Simulation summary

Within ωB97M-V/SMD//B3LYP-D4, H3PO4-induced splitting of Hf(OH)3-OHf(OH)3 (HfO2 model cluster) at its Hf–O bond under aqueous conditions (with 2 extra explicit water molecules and 1 M etchant, route where the new group first attaches to the metal) (remark: this method missed its lab check; includes the metal's uptake of water; the metal may hold too few waters; forms with a further bridge, which can be much lower, were left out) is found to have an electronic energy of INT3 with respect to the isolated reactants, target bond still intact and a new group other than water coordinated to the metal of -210.3 kJ/mol, an electronic energy of the fourth transition state relative to the separated reactants (Hf-O forms) of -208.7 kJ/mol, an electronic energy of the fourth intermediate relative to the separated reactants (with the bond whole and a new group other than water on the metal) of -234.0 kJ/mol, an electronic energy of TS5 (Hf–O bond cleavage) relative to the separated reactants of -178.7 kJ/mol and an electronic energy of the product complex relative to the isolated reactants of -180.7 kJ/mol.

Within ωB97M-V/SMD//B3LYP-D4, the aqueous cleavage of the Ta-O bond of TaO(OH)2-OTaO(OH)2 (a cluster model of Ta2O5) by HF2⁻ (6 further explicit waters, etchant at 1 mol/L, a path on which the metal first binds the new group) (remark: this method missed its lab check; includes the metal's uptake of water; the metal may hold too few waters; forms with a further bridge, which can be much lower, were left out) is found to have an electronic energy of INT3 with respect to the isolated reactants, target bond still intact and a new group other than water coordinated to the metal of -216.1 kJ/mol and an electronic energy of the product complex relative to the isolated reactants of -209.9 kJ/mol.